DFT results

At the DFT-r2SCAN level, the (111) surface of AuAg3In8 (Pm-3m) (7.6 Å thick) (remark: doubtful) shows an electronic DOS in a window of about ±0.2 eV centered on the Fermi energy of 0.265 states/eV per atom.
At the DFT-r2SCAN level, the (11-20) surface of CaPtAs (P-6m2) (6.3 Å film) shows an electronic DOS in a window of about ±0.2 eV centered on the Fermi energy of 0.730 states/eV per atom.
At the DFT-PBEsol level, Ti3Ru2 (P4/mmm) shows an electronic DOS in a window of about ±0.2 eV centered on the Fermi energy of 0.614 states/eV per atom, a GH of 98.18 GPa, a VRH-averaged elastic modulus E of 252.3 GPa, a c11 of 388.6 GPa, a c12 of 108.7 GPa and a c13 of 115.9 GPa.
At the DFT-r2SCAN level, a (110) film of NbPt4Pd2 (about 11 Å thick (on the ordered crystal's own axes), with Ni for the outermost Pd) shows an electronic DOS in a window of about ±0.2 eV centered on the Fermi energy of 0.785 states/eV per atom.
According to DFT-r2SCAN, the (110) surface of Sc2RuNi (P4/mmm) (6.7 Å thick) has an electronic DOS in a window of about ±0.2 eV centered on the Fermi energy of 0.861 states/eV per atom.
According to DFT-HSE06, the (10-10) surface of Fe3As (P63/mmc) (13.0 Å thick) has an electronic DOS in a window of about ±0.2 eV centered on the Fermi energy of 0.290 states/eV per atom, a spin polarization around the Fermi energy of -21.41 % and a largest on-site spin moment of 3.070 μB.
According to r²SCAN+SOC, the (10-10) surface of HfTa2Nb2 (R-3m) (10.9 Å film) has an electronic DOS in a window of about ±0.2 eV centered on the Fermi energy of 1.195 states/eV per atom.
At the DFT-r2SCAN level, the (11-20) surface of VMo3Ga2C2 (P3m1) (4.5 Å thick) (remark: doubtful: the average over energy may be far from the value at the Fermi level itself, and can even change the other way) shows an electronic DOS in a window of about ±0.2 eV centered on the Fermi energy of 0.701 states/eV per atom.
At the SOGGA level, CaSn2Bi2 (R-3m) shows an electronic DOS in a window of about ±0.2 eV centered on the Fermi energy of 0.115 states/eV per atom.
At the TM level, the (110) surface of MgRh3In2 (P4/mmm) (4.5 Å thick) shows an electronic DOS in a window of about ±0.2 eV centered on the Fermi energy of 0.804 states/eV per atom.
According to HSE03, the (001) surface of Ru3Rh2CoAl6 (Immm) (12.5 Å thick) has an electronic DOS in a window of about ±0.2 eV centered on the Fermi energy of 0.287 states/eV per atom.
According to DFT-PBEsol, the (11-20) surface of Sr2PtAl (R3m) (6.5 Å thick) has an electronic DOS in a window of about ±0.2 eV centered on the Fermi energy of 0.834 states/eV per atom.
At the DFT-r2SCAN level, Ca3La4 (I4/mmm) shows an electronic DOS in a window of about ±0.2 eV centered on the Fermi energy of 1.225 states/eV per atom.
At the DFT-r2SCAN level, a (110)-oriented slab of TiRuRhZn (thickness: approx. 9 Å) shows an electronic DOS in a window of about ±0.2 eV centered on the Fermi energy of 0.585 states/eV per atom.
At the DFT-HSE06 level, the (001) surface of RuGeSi (P4/nmm) (16.1 Å thick) shows an electronic DOS in a window of about ±0.2 eV centered on the Fermi energy of 0.313 states/eV per atom.
According to vdW-DF2, the (10-10) surface of La3Rh2PtSn3 (P-62m) (19.4 Å thick) has an electronic DOS in a window of about ±0.2 eV centered on the Fermi energy of 0.649 states/eV per atom.
At the DFT (LDA) level, the (110) surface of HfTaMn2 (P4/mmm) (4.3 Å thick) shows an electronic DOS in a window of about ±0.2 eV centered on the Fermi energy of 1.332 states/eV per atom, a spin polarization around the Fermi energy of -41.99 % and a largest on-site spin moment of 1.461 μB.
According to DFT-PBEsol, Zr6MoRh (I4/mmm) has an electronic DOS in a window of about ±0.2 eV centered on the Fermi energy of 1.053 states/eV per atom, a GH of 46.50 GPa, a VRH-averaged elastic modulus E of 123.7 GPa, a c11 of 182.8 GPa, a c12 of 111.4 GPa and a c13 of 87.16 GPa.
According to DFT-HSE06, the (110) surface of TaMo3 (Fm-3m) (13.4 Å thick) (remark: doubtful) has an electronic DOS in a window of about ±0.2 eV centered on the Fermi energy of 0.500 states/eV per atom.
At the DFT-r2SCAN level, the (010) surface of Sr2CaAu (Pnma) (15.5 Å thick) shows an electronic DOS in a window of about ±0.2 eV centered on the Fermi energy of 0.900 states/eV per atom.
According to DFT-r2SCAN, the (100) surface of LaRhPdIn2 (P4/nmm) (6.8 Å thick) has an electronic DOS in a window of about ±0.2 eV centered on the Fermi energy of 0.600 states/eV per atom.
At the WC level, the (110) surface of VNi2Al3 (P4/mmm) (7.8 Å thick) shows an electronic DOS in a window of about ±0.2 eV centered on the Fermi energy of 0.662 states/eV per atom.
At the DFT-HSE06 level, Pd3AuZn4 (P4/mmm) shows an electronic DOS in a window of about ±0.2 eV centered on the Fermi energy of 0.202 states/eV per atom.
According to SOGGA, HfMoAs (P-62m) has an electronic DOS in a window of about ±0.2 eV centered on the Fermi energy of 0.393 states/eV per atom.
According to DFT-r2SCAN, a (10-11)-oriented slab of Y4Rh2Au (with a thickness of about 12 Å, orientation given in the ordered crystal's own axes) has an electronic DOS in a window of about ±0.2 eV centered on the Fermi energy of 0.743 states/eV per atom.
At the DFT-r2SCAN level, the (100) surface of W6Ag (C2/m) (9.4 Å thick) shows an electronic DOS in a window of about ±0.2 eV centered on the Fermi energy of 0.732 states/eV per atom.
At the HSEsol level, the (110) surface of MgPdAuZn (F-43m) (13.3 Å thick) shows an electronic DOS in a window of about ±0.2 eV centered on the Fermi energy of 0.337 states/eV per atom.
According to DFT-r2SCAN, the (11-20) surface of Ta3Cu2Al3 (P3m1) (8.7 Å thick) has an electronic DOS in a window of about ±0.2 eV centered on the Fermi energy of 0.538 states/eV per atom.
According to HISS+SOC, the (001) surface of Y3Au4Ga2 (C2/m) (7.7 Å film) has an electronic DOS in a window of about ±0.2 eV centered on the Fermi energy of 0.503 states/eV per atom.
According to HISS, the (110) surface of V3Cr5 (P4/mmm) (8.1 Å thick) has an electronic DOS in a window of about ±0.2 eV centered on the Fermi energy of 0.543 states/eV per atom.
According to DFT-r2SCAN, the (100) surface of Pt2PdNi6 (P42/mnm) (11.5 Å thick) has an electronic DOS in a window of about ±0.2 eV centered on the Fermi energy of 0.917 states/eV per atom, a spin polarization around the Fermi energy of -67.74 % and a largest on-site spin moment of 1.095 μB.
At the DFT (LDA) level, In2AsSb (C2/m) shows an electronic DOS in a window of about ±0.2 eV centered on the Fermi energy of 0.558 states/eV per atom.